Q: What does HSE06 give for the point defect Au$_\text{i}$ in rhombohedral yttrium oxyfluoride (remark: the guest may have taken a host atom's site)?
A: The distance between Au and its nearest neighbor F in the -1 charge state is 2.63 Å.